{"formula": "OH-terminated m-HfO2(-111) (terminal OH: 2.3 nm⁻², bridging OH: 2.3 nm⁻²)", "case": "surface Hf atom (bonded to 6 O, and to O of the adsorbate; 1.5 Å below the adsorbate-free surface's top heavy atom) beside the adsorbed product of the step O-HfBr3* + H2O → O-HfBr2(OH)* + HBr (earlier: HfBr4 binds at O-H and loses Br as HBr), coverage 0.76 per nm²", "xc": "HSE06 ΔSCF on r2SCAN+rVV10 geometries", "remark": "its lab check passed, but had no case like this; the product may have lower forms; less sure for a transition metal in a compound", "Hf 4f7/2 relative binding energy (substrate line set to zero) [eV]": 0.18}
{"formula": "hydroxylated α-Al2O3(0001), with 15.3 bridging OH per nm²", "case": "reaction O-H* + LaCp3 → O-La(C5H5)2* + CpH (first ligand exchange), 1.37 nm² cell", "xc": "RPBE//r2SCAN+rVV10", "remark": "r2SCAN+rVV10 missed its lab check on barriers", "activation energy Ea measured from the adsorbed state [eV]": 1.32, "E(TS) − E(separated reactants) [eV]": 2.31, "backward activation energy from the adsorbed product complex [eV]": 1.35, "overall barrier for reaction and desorption, taken as the largest uphill energy difference from any earlier to any later state [eV]": 2.31}
{"formula": "bare (10-10)-oriented AlN substrate", "case": "etch step CF4(g) → CF2 (on 1 N) + 2 F (each on 1 Al), with the surface's Al-N formed, and Al-N parted (CF4 breaking its C-F bond), 0.93 nm² cell", "xc": "r2SCAN+rVV10", "remark": "not checked against measurements; crowded by its periodic images", "adsorption energy of the pre-reaction complex (negative if exothermic) [eV]": -0.38, "E(product) − E(separated reactants) [eV]": -5.54}
{"formula": "decomposition of CH4* to CH3* + H* on Al/Ir-terminated IrAl(110) preloaded with 7.8 CH3/nm²", "case": "1.02 nm² cell", "xc": "harmonic transition-state theory on rev-vdW-DF2", "remark": "this method missed its lab check on clean surfaces' barriers; the barrier may be too high, as the path starts above the reactants' lowest state", "log₁₀ of the forward rate constant kf (s⁻¹) at 200 °C": -9.6, "log₁₀ of the forward rate constant kf (s⁻¹) at 300 °C": -6.3, "log₁₀ of the forward rate constant kf (s⁻¹) at 400 °C": -4.0, "log10 of the site-normalized backward rate constant in s⁻¹ at unit coverages, 300 °C": 8.1, "log10 of the reactive uptake coefficient at 300 °C, excluding site blocking by the layer": -17.9}